## single interstitial La atom in a-TaC, atom relaxed after insertion at the largest voids, unweighted mean over sites
r²SCAN results
remark: this method missed its lab check; a learned potential made the glass; some hops end in hardly any well; the glass settled further at some sites; other atoms move most in some hops; some hops don't start from their lowest state; single hops understate the barrier to diffusion
barrier of the easiest single hop: 2.27 eV

## single interstitial W atom in a-Mo2C, atom relaxed after insertion at the largest voids, unweighted mean over sites
r²SCAN results
remark: this method missed its lab check; a learned potential made the glass; other atoms move most in some hops; some hops end in hardly any well; single hops understate the barrier to diffusion
barrier of the easiest single hop: 2.40 eV
solution energy at the easiest hop's saddle (against bulk W): 3.80 eV

## single interstitial Au atom in a-TaB2, atom relaxed after insertion at the largest voids, unweighted mean over sites
PBEsol on r2SCAN geometries results
remark: the same calculation in r2SCAN missed its lab check; a learned potential made the glass; other atoms move most in some hops; single hops understate the barrier to diffusion
barrier of the easiest single hop: 2.11 eV
solution energy at the easiest hop's saddle (against bulk Au): 3.88 eV

## single interstitial Li atom in a-Ti47N33O20, atom relaxed after insertion at the largest voids, unweighted mean over sites
RPBE on r2SCAN geometries results
remark: the same calculation in r2SCAN missed its lab check; a learned potential made the glass; single hops understate the barrier to diffusion
barrier of the easiest single hop: 0.69 eV
solution energy at the easiest hop's saddle (against bulk Li): 0.16 eV

## an extra La atom in amorphous W2C, relaxed from the largest voids, mean over sites
PBEsol on r2SCAN geometries results
remark: the same calculation in r2SCAN missed its lab check; a learned potential made the glass; other atoms move most in some hops; some hops don't start from their lowest state; single hops understate the barrier to diffusion
barrier of the easiest single hop: 3.62 eV
solution energy at the easiest hop's saddle (against bulk La): 5.86 eV

## single interstitial Mg atom in a-Ru50Ti50, atom relaxed after insertion at the largest voids, unweighted mean over sites
RPBE on r2SCAN geometries results
remark: the same calculation in r2SCAN missed its lab check; a learned potential made the glass; single hops understate the barrier to diffusion
barrier of the easiest single hop: 0.75 eV

## single interstitial Y atom in a-Ni60Nb40, atom relaxed after insertion at the largest voids, unweighted mean over sites
r²SCAN results
remark: this method missed its lab check; a learned potential made the glass; single hops understate the barrier to diffusion
barrier of the easiest single hop: 1.78 eV

## single interstitial Li atom in a-W39Si23N38, atom relaxed after insertion at the largest voids, unweighted mean over sites
r²SCAN results
remark: this method missed its lab check; a learned potential made the glass; the glass settled further at some sites; single hops understate the barrier to diffusion
barrier of the easiest single hop: 0.74 eV
solution energy at the easiest hop's saddle (against bulk Li): -0.60 eV

## an extra Au atom in amorphous W50Si20N30, relaxed from the largest voids, mean over sites
PBEsol on r2SCAN geometries results
remark: the same calculation in r2SCAN missed its lab check; a learned potential made the glass; single hops understate the barrier to diffusion
barrier of the easiest single hop: 1.88 eV

## single interstitial Mg atom in a-Ta40W35Si25, atom relaxed after insertion at the largest voids, unweighted mean over sites
r²SCAN results
remark: this method missed its lab check; a learned potential made the glass; other atoms move most in some hops; the glass settled further at some sites; single hops understate the barrier to diffusion
barrier of the easiest single hop: 1.06 eV
solution energy at the easiest hop's saddle (against bulk Mg): 3.10 eV

## single interstitial Ge atom in a-WSi2, atom relaxed after insertion at the largest voids, unweighted mean over sites
r²SCAN results
remark: this method missed its lab check; a learned potential made the glass; other atoms move most in some hops; single hops understate the barrier to diffusion
barrier of the easiest single hop: 0.85 eV
solution energy at the easiest hop's saddle (against bulk Ge): 2.05 eV

## single interstitial Be atom in a-Ta50Si20N30, atom relaxed after insertion at the largest voids, unweighted mean over sites
r²SCAN results
remark: this method missed its lab check; a learned potential made the glass; single hops understate the barrier to diffusion
barrier of the easiest single hop: 0.98 eV
solution energy at the easiest hop's saddle (against bulk Be): 1.15 eV

## single interstitial Pt atom in a-Ta4N, atom relaxed after insertion at the largest voids, unweighted mean over sites
PBEsol on r2SCAN geometries results
remark: the same calculation in r2SCAN missed its lab check; a learned potential made the glass; single hops understate the barrier to diffusion
barrier of the easiest single hop: 2.57 eV
solution energy at the easiest hop's saddle (against bulk Pt): 0.88 eV

## single interstitial Na atom in a-Ru72B28, atom relaxed after insertion at the largest voids, unweighted mean over sites
PBEsol on r2SCAN geometries results
remark: the same calculation in r2SCAN missed its lab check; a learned potential made the glass; other atoms move most in some hops; single hops understate the barrier to diffusion
barrier of the easiest single hop: 1.75 eV

## single interstitial Si atom in a-Ta40W35Si25, atom relaxed after insertion at the largest voids, unweighted mean over sites
PBEsol on r2SCAN geometries results
remark: the same calculation in r2SCAN missed its lab check; a learned potential made the glass; the glass settled further at some sites; single hops understate the barrier to diffusion
barrier of the easiest single hop: 1.08 eV
solution energy at the easiest hop's saddle (against bulk Si): 0.95 eV

## an extra Pt atom in amorphous WSi2, relaxed from the largest voids, mean over sites
RPBE on r2SCAN geometries results
remark: the same calculation in r2SCAN missed its lab check; a learned potential made the glass; single hops understate the barrier to diffusion
barrier of the easiest single hop: 1.00 eV
solution energy at the easiest hop's saddle (against bulk Pt): -0.29 eV